We ran HSE06 on a (10-11)-oriented surface of Ca6GaN5 [P63/mcm] (CaN termination above Ca, from the bulk band edges) and found that its electron affinity is 2.34 eV.

When the (01-12) surface of NiCu [R-3m] (ending in NiCu over NiCu) is calculated with r2SCAN, the E_surf is 2.17 J m-2.

We ran r2SCAN on a neutral gold vacancy (VAu) in SrMg2Au [Cmcm] (Au-rich regime) and found that its defect formation enthalpy ΔH_f is 2.33 eV.

We ran r2SCAN on a neutral magnesium vacancy (VMg) in CuMgF5 [C2/c] (Mg-rich regime) and found that its energy of formation with atoms fixed at their unrelaxed positions is 13.60 eV and its change in total magnetic moment is 2 μB.

When C on O's site in Te2O5 [P21] (site 2a at 0.03 0.65 0.1) is calculated with r2SCAN with HSE06 band edges (remark: further charges may be stable), the no-phonon line energy for electron trapping by the defect in charge state +1 is 1.63 eV, the relaxation energy for electron capture in charge state +1 is 1.02 eV, the average phonon energy ⟨ħω⟩ for electron trapping at a defect of charge +1 is 68 meV, the HR factor S, lower limit (e⁻ capture, charge state +1) is 15.0 and the configuration-coordinate crossing-point barrier for electron capture by the +1 charge state is 0.09 eV.

When a (0001)-oriented surface of Sr3MnSi2O8 [P-3m1] (O termination above a half layer of Sr and Si) is calculated with r2SCAN+U, the E_SS − E_V (filled surface states) is 0.53 eV, the depth of empty surface states below the conduction band minimum is 0.71 eV and the scalar surface stress ½ Tr f (positive if tensile) is 0.6 N/m.

We ran r2SCAN with HSE06 band edges on Sn vacancy in Ba3Sn2 [P43212] and found that its (2+/+) double donor level above the valence band is 0.68 eV, its (2+/+) double donor level below the conduction band is 0.07 eV, its (+/0) donor level above the valence band is 0.73 eV and its donor ionization energy (+/0) is 0.02 eV.

We ran r2SCAN with HSE06 band edges on a strontium-on-potassium substitution (SrK) in scheelite-type potassium pertechnetate (remark: further charges may be stable; Its formation energy is below zero at every Fermi level, so either the crystal takes up this defect in bulk, or a competing phase that would limit it isn't listed) and found that its ZPL for capture of a valence-band hole (initial charge state 0) is 3.31 eV, its d_FC (hole capture, initial charge state 0) is 0.82 eV, its mean energy of the phonons coupled to hole capture by a centre of charge 0 is 82 meV, its lower-bound estimate of the Huang–Rhys parameter S for hole trapping in charge state 0 is 10.0, its classical NMP hole-capture barrier (initial charge state 0) is 1.88 eV and its luminescence band maximum for radiative capture of a hole by the defect with charge 0 is 2.49 eV.

When Sr vacancy in Sr2Zr7O16 [R-3] is calculated with r2SCAN with HSE06 band edges (remark: further charges may be stable), the unpaired electron count at charge +1 is 1 and the unpaired electron count at charge -2 is 0.00.

When the boron–lithium complex (BAl–LiAl) in 2H-aluminum nitride is calculated with HSE06 (remark: the host may rearrange around B_Al–Li_Al(+2); shallow levels aren't counted), the highest stable charge state q_max is 2 e.

We ran r2SCAN+rVV10 on a random substitutional alloy of Mg0.75Mn0.25Se [P63mc] and found that its average Mg–Se bond length is 2.57 Å and its average Mn–Se bond length is 2.54 Å.

When dilute-limit Sb incorporation in orthorhombic MnCoSi is calculated with r2SCAN (remark: it replaces Si), the ΔH_sol at saturation is 1.73 eV and the volume difference relative to the pure host is 10.4 Å³ per solute atom.

We ran HSE06 on a random alloy of HfO1.958Se0.042 [P21/c] and found that its calculated energy gap including spin-orbit interaction is 4.29 eV.

We ran r2SCAN with HSE06 band edges on a chlorine-on-sulfur substitution (ClS) in BiRhS [P213] (at the defect's most favorable μ limit) (remark: further charges may be stable) and found that its formation energy at the VBM for charge state +1 is 0.15 eV and its formation energy at the VBM for charge state 0 is 1.08 eV.

We ran r2SCAN on a (0001)-oriented surface of Mn2S3 (manganese(III) sulfide) [R-3] (a half layer of Mn termination above 3 S) and found that its E_surf is 0.46 J m-2.

When a chromium-on-germanium substitution (CrGe) in Ge4Se3S [P-1] (Wyckoff 2i, x = 0.24, y = 0.62, z = 0.62, growth conditions giving the defect its lowest formation energy) is calculated with r2SCAN+rVV10 with HSE06 band edges, the formation energy at the VBM for charge state +1 is 1.13 eV, the formation energy at the VBM for charge state 0 is 1.37 eV, the formation energy at the VBM for charge state -1 is 2.51 eV and the formation energy at the VBM for charge state -2 is 4.12 eV.

When vanadium interstitial migration in hexagonal boron nitride (2+ charge state, unpaired electrons: 3) is calculated with HSE06, the migration barrier in the (0 0 1) plane is 1.52 eV.

When a selenium-on-zinc antisite (SeZn) in ZnBe3Se4 [P-43m] (at the defect's most favorable μ limit) is calculated with r2SCAN with HSE06 band edges (remark: further charges may be stable), the midgap formation energy is 2.38 eV.

We ran r2SCAN+rVV10 on Y2BiGaS6 [P21/m] and found that its electron affinity (EA) of a single layer is 3.61 eV, its out-of-plane distance between a layer's outermost nuclei is 11.31 Å, its interlayer spacing in the crystal is 10.19 Å and its nearest atom-pair distance across the interlayer gap is 3.18 Å.

We ran r2SCAN+U on the (101) surface of GaCrTeO6 [P42nm] (ending in O over Cr, from the bulk band edges) and found that its electron affinity is 4.09 eV.

We ran r2SCAN on a (10-10)-oriented surface of barium tetragermanate-type BaSi4O9 [P321] (2 O termination above O and, on the other side, O termination above SiO) and found that its mean surface energy γ is 1.50 J m-2, its E_SS − E_V (filled surface states) is 1.17 eV, its depth of empty surface states below the conduction band minimum is 0.56 eV and its average tensile surface stress (τ_11 + τ_22)/2 is 0.5 N/m.

We ran r2SCAN with HSE06 band edges on F on O's site in AgSO3F [P21] (site 2a at 0.06 0.27 0.75) and found that its no-phonon line energy for electron trapping by the defect in charge state 0 is 2.50 eV, its relaxation energy for electron capture in charge state 0 is 1.24 eV, its average phonon energy ⟨ħω⟩ for electron trapping at a defect of charge 0 is 58 meV, its configuration-coordinate crossing-point barrier for electron capture by the 0 charge state is 0.32 eV, its luminescence peak if a centre of charge 0 captures an electron radiatively is 1.25 eV and its emission bandwidth at 300 K for electron capture by a center of charge 0 is 0.70 eV.

We ran PBE0 on the aluminum–calcium complex (AlHf–CaHf) in baddeleyite-type hafnium oxide (remark: the host may rearrange around Al_Hf–Ca_Hf(-1); the host may rearrange around Ca_Hf(0)) and found that its E_b (isolated defects minus complex) for (Al_Hf-Ca_Hf)⁻ from Al_Hf⁻ + Ca_Hf⁰ is 1.34 eV.

When an aluminum-on-zinc substitution (AlZn) in ZnSiAsP [I212121] is calculated with r2SCAN with HSE06 band edges, the (+/0) donor level above the valence band is 1.78 eV and the donor ionization energy (+/0) is 0.04 eV.